Computed values

Ti6Ni7 in R-3m by r2SCAN meta-GGA → E_f -0.36 eV per atom
Mg3Zn8Sn in P3m1 by r2SCAN meta-GGA → E_f -0.07 eV per atom